According to r2SCAN, ordered PbS0.25Se0.75 [R3m, #160] (remark: without LO-TO splitting) has a top optical phonon of 247 cm⁻¹. According to PET-OMat-S (machine-learned potential), N2Sc3 [P-3m1, #164] ((0001) biaxial strain, ε_∥ = +1.5%, ε_⊥ = 0) (remark: without LO-TO splitting) has a top optical phonon of 510 cm⁻¹.